{"compound": "α-cristobalite SiO2(101) surface with a single-silanol density of 4.9 nm⁻²", "system": "reaction O-H* + SiMe3(NC4H8) → O-SiMe3* + pyrrolidine (first ligand exchange), A = 1.63 nm² per surface cell", "method": "RPBE//r2SCAN+rVV10", "remark": "r2SCAN+rVV10 missed its lab check on barriers; a higher saddle may lie on the way; a lower path may exist; includes a rearrangement after desorption", "overall barrier (largest rise from any state to a later one, desorption included) [eV]": 0.73}
{"compound": "amorphous InGaZnO4 surface with OH at an areal density of 6.9 nm⁻²", "system": "Cl atom (bonded to Mo) of intact adsorbed MoO2Cl2, surface coverage 0.86 nm⁻²", "method": "PBEsol ΔSCF on r2SCAN+rVV10 geometries", "remark": "its lab check passed, but had no case like this; one small patch, and a learned potential made the glass; the surface is metastable, as it has a lower form; partly dissociated, with a bond stretched by over 18%; at best metastable, as a reacted form is lower; a bond of the surface opens", "core-level Cl 2p3/2 binding energy (from the vacuum level of the adsorbate-free surface, calibrated to one measured line) [eV]": 203.47}